Formula & Space group & System & Functional & Energy of Ni²⁺'s ³T2 band [eV] & Energy of Ni²⁺'s ³T1(F) band [eV] & Energy of Ni²⁺'s ³T1(P) band [eV] \\
\hline
Mg2ZnO3 & Immm & - & NEVPT2 & 1.129 & 1.91 & 3.46 \\
orthorhombic magnesium selenate & Cmcm & - & NEVPT2 & 0.875 & 1.53 & 3.19 \\
orthorhombic MgTeO$_{4}$ & Cmcm & - & NEVPT2 & 0.953 & 1.66 & 3.29 \\
triclinic dimagnesium diborate & - & - & NEVPT2 & 1.017 & 1.73 & 3.34 \\
rhombohedral calcium magnesium dioxide & R$\bar{3}$m & - & NEVPT2 & 0.984 & 1.67 & 3.27 \\
cubic Mg$_{3}$ZnO$_{4}$ & Pm$\bar{3}$m & - & NEVPT2 & 1.159 & 1.96 & 3.50 \\
olivine magnesium orthogermanate & - & - & NEVPT2 & 1.083 & 1.84 & 3.42 \\
trigonal Mg$_{4}$V$_{2}$O$_{9}$ & P$\bar{3}$c1 & - & NEVPT2 & 1.099 & 1.85 & 3.43 \\
clinopyroxene magnesium metagermanate & - & - & NEVPT2 & 1.045 & 1.77 & 3.37 \\
tetragonal K$_{4}$Zn$_{3}$F$_{10}$ & I4/mmm & ion: Ni2+, site: Zn & NEVPT2 & 0.97 & 1.67 & 3.31 \\
rhombohedral Mg$_{3}$MoO$_{6}$ & R3 & - & NEVPT2 & 0.994 & 1.71 & 3.29 \\
monoclinic lanthanum zinc titanate & P2$_{1}$/c & - & NEVPT2 & 1.128 & 2.01 & 3.71 \\
MgHfO3 & R3c & - & NEVPT2 & 1.009 & 1.71 & 3.30 \\
La2ZnO4 & Cmce & - & NEVPT2 & 1.272 & 2.21 & 3.80 \\
Mg2Ti3O8 & P63mc & - & NEVPT2 & 1.006 & 1.71 & 3.32 \\